Calculated properties

compound & space group & theory & bulk elastic modulus [GPa] \\
\hline
cubic Rb4SnS4 & P-43n & r²SCAN+rVV10 & 23 \\
tetragonal ScVPd6 & P4/mmm & DFT-r2SCAN & 171 \\
hexagonal Li2IrSi3 & P63/mmc & DFT-r2SCAN & 123 \\
orthorhombic Pd2IrO6 & Pnnm & DFT-r2SCAN & 206 \\
orthorhombic Ca7In3N2 & Cmmm & DFT-r2SCAN & 48 \\
orthorhombic Sr2Pt & Pnnm & DFT-r2SCAN & 28 \\
rhombohedral Y4MgAgAl2 & R-3m & DFT-r2SCAN & 63 \\
orthorhombic Sc4RhZn3 & Pmmm & DFT-r2SCAN & 94 \\